- orthorhombic InS [Pnnm]: r²SCAN+rVV10 calculated density 5.11 g/cm^3, signed distance to the hull of all other phases (positive above) -35 meV atom⁻¹, E_coh 3.55 eV per atom; vs experiment: density = 5.2 g/cm³ (orthorhombic, 298 K)
- PuPb2 [I4_1/amd, tetragonal]: DFT (r2SCAN) calculated density 12.60 g/cm^3, signed distance to the hull of all other phases (positive above) 19 meV atom⁻¹, E_coh 3.33 eV per atom, DOS(EF) 1.01 per eV per atom
- Ir3Se8 [R-3, rhombohedral]: DFT (r2SCAN) calculated density 9.21 g/cm^3, signed distance to the hull of all other phases (positive above) -14 meV atom⁻¹, E_coh 4.14 eV per atom, DOS(EF) 0.38 per eV per atom
- Ba3LaO4 [R-3m, rhombohedral]: r²SCAN+rVV10 calculated density 6.48 g/cm^3, signed distance to the hull of all other phases (positive above) 25 meV atom⁻¹, E_coh 5.71 eV per atom, DOS(EF) 0.23 per eV per atom
- SrAg6Sn2 [P4/mmm]: DFT (r2SCAN) calculated density 8.13 g/cm^3, signed distance to the hull of all other phases (positive above) 37 meV atom⁻¹, E_coh 3.01 eV per atom, DOS(EF) 0.27 per eV per atom
- CeIr2Ge2 [P4/nmm]: DFT (r2SCAN) calculated density 12.20 g/cm^3, signed distance to the hull of all other phases (positive above) -74 meV atom⁻¹, E_coh 6.05 eV per atom, DOS(EF) 0.68 per eV per atom
- Sc3Mg2Tc [Cmmm, orthorhombic]: DFT (r2SCAN) calculated density 3.67 g/cm^3, signed distance to the hull of all other phases (positive above) -9 meV atom⁻¹, E_coh 3.79 eV per atom, DOS(EF) 0.76 per eV per atom
- β-PtO2 [Pnnm, orthorhombic]: DFT (r2SCAN) calculated density 11.73 g/cm^3, signed distance to the hull of all other phases (positive above) -171 meV atom⁻¹, E_coh 4.41 eV per atom; vs experiment: PtO2 (P-3m1): density = 10.2 g/cm³